First-principles data

With PBEsol, we obtain for L12 Au3Ag (Pm-3m) a bulk modulus B of 161 GPa.
With PET-OMAD-S+D3(BJ) (machine-learned potential), we obtain for rhombohedral AsSbSe<sub>3</sub> (R3m, rhombohedral) a bulk modulus B of 53 GPa.
With PW91, we obtain for cubic rubidium germanium bromide (Pm-3m, cubic) (at 2 gigapascals) a bulk modulus B of 32 GPa.
With MACE-MPA-0 (machine-learned potential), we obtain for orthorhombic ordered Mg<sub>0.6</sub>Cd<sub>0.4</sub>O (Immm, orthorhombic) (lattice parameters set to Mg<sub>3</sub>Zn<sub>2</sub>O<sub>5</sub> values) a bulk modulus B of 257 GPa.